Calculated properties

r2SCAN+rVV10 run on hexagonal Y6PdTe2 in P-62m, no. 189 finished: net spin moment with SOC = 1.26 μB per formula unit
r2SCAN+U run on monoclinic Mn3In2Sb3O14 in C2/m, no. 12 finished: net spin moment with SOC = 4.00 μB per formula unit